PBE0-D3(BJ)/SMD//B3LYP-D4 gives the aqueous reaction HOOCCOOH + Al(OH)2(OAl(OH)2(H2O))(H2O) → Al(OH)2(OC(O)(C(O)(OH)))(H2O) + Al(OH)3(H2O) (non-ionized species at 1 mol·L⁻¹ in pure water, solvent not modeled explicitly) (remark: checked against only a few measurements) a Gibbs free energy of reaction at 25 °C of 17.2 kJ/mol. PBE0-D3(BJ)/SMD//B3LYP-D4 gives the formation of [B(OH)4]⁻ and HF from [BF(OH)3]⁻ and H2O in aqueous solution (non-ionized species at 1 mol·L⁻¹ in pure water, solvent not modeled explicitly) (remark: ωB97M-V favors borates' fluorination far too much, to judge by measurements; the continuum hydrates HF too weakly) a Gibbs free energy of reaction at 25 °C of 55.5 kJ/mol. PBE0-D3(BJ)/SMD//B3LYP-D4 predicts that the aqueous-phase reaction between HF and GeHF3 forming GeF4 and H2 (non-ionized species at 1 mol·L⁻¹ in pure water, solvent not modeled explicitly) (remark: checked against only a few measurements; the continuum hydrates HF too weakly) has a Gibbs free energy of reaction at 25 °C of 17.9 kJ/mol. PBE0-D3(BJ)/SMD//B3LYP-D4 predicts that the aqueous reaction HF + SiF(NH2)2(NHSiH3) → SiH3(NH2) + SiF2(NH2)2 (undissociated molecules at 1 mol/L in pure water, no explicit solvent) (remark: checked against only a few measurements; the continuum hydrates HF too weakly) has a Gibbs free energy of reaction at 25 °C of -72.6 kJ/mol. LC-ωPBE-D3(BJ)/SMD//B3LYP-D4 predicts that the aqueous-phase reaction between SiF(NH2)3 and H2O forming NH3 and SiF(OH)(NH2)2 (non-ionized species at 1 mol·L⁻¹ in pure water, solvent not modeled explicitly) (remark: checked against only a few measurements) has a Gibbs free energy of reaction at 25 °C of -44.5 kJ/mol. LC-ωPBE-D3(BJ)/SMD//B3LYP-D4 gives the solution-phase reaction H3PO4 + Sn(OH)3(OGa(OH)2(H2O)) = P(O)(OH)2(OGa(OH)2(H2O)) + Sn(OH)4 (forward direction, solvent: water) (non-ionized species at 1 mol·L⁻¹ in pure water, solvent not modeled explicitly) (remark: checked against only a few measurements) a Gibbs free energy of reaction at 25 °C of -39.0 kJ/mol. ωB97M-V/SMD//B3LYP-D4 predicts that the aqueous reaction HCl + W(O)2(OH)(OW(O)2(OH)) → W(O)2Cl(OH) + W(O)2(OH)2 (undissociated molecules at 1 mol/L in pure water, no explicit solvent) (remark: checked against only a few measurements) has a Gibbs free energy of reaction at 25 °C of -2.6 kJ/mol and a ΔE_rxn (electronic) of 0.7 kJ/mol. DLPNO-CCSD(T)/CBS//B3LYP-D4 plus ωB97M-V/SMD solvation predicts that the aqueous reaction H3PO4 + SiCl(OSiH3)3 → SiCl(OSiH3)2(OP(O)(OH)2) + SiH3(OH) (undissociated molecules at 1 mol/L in pure water, no explicit solvent) (remark: checked against only a few measurements) has a Gibbs free energy of reaction at 25 °C of 22.6 kJ/mol.